Simulation summary

silver tantalate in R-3c by DFT (r2SCAN) → G-modulus 74 GPa, Young's modulus 196 GPa
Nb2FeC in P63/mmc by DFT (r2SCAN) → net magnetic moment μ 0.5 μB/atom
ScCo2Be2 in I4/mmm by DFT (PBEsol) → net magnetic moment μ 0.0 μB/atom
Ba4P2Te in I-42d by hybrid DFT (HSE06) → calculated band gap 1.9 eV
Ti3Mn3N in Fd-3m, neutral v_N defect by DFT (r2SCAN) → formation energy of a vacancy of the most electronegative species 3.95 eV, M_tot(with vacancy) − M_tot(pristine) -1.32 μB
Mg2NbN3 in Imm2 by DD-r²SCANH with spin-orbit coupling → calculated band gap 2.3 eV
vanadium(II) oxide in Pmmn, start: r²SCAN by spin-polarised G0W0@r²SCAN (with PBEsol+U's spin-orbit coupling added) → r2SCAN+G0W0 band gap with SOC 2.38 eV, CBM exchange splitting Δex (G₀W₀/r²SCAN + SOC) 0.00 eV, onset of unoccupied d states measured from the conduction band bottom (G0W0+SOC, r2SCAN starting point) 0.00 eV
Cs2AuBi in Cmcm by DFT (r2SCAN) → mean atomic volume 45 Å^3/atom
C8HS in P1 by hybrid DFT (HSE06) → calculated direct band gap 0.13 eV
BaYO(BO3) in Amm2 by hybrid DFT (HSE06) → net magnetic moment μ 0.0 μB/atom
Ba4TiNb3O12 in Im-3m by DFT (r2SCAN) → mean atomic volume 14 Å^3/atom
KBaMnFeVO5(PO4) in C2/m by r²SCAN+U → ρ 3.76 g/cm3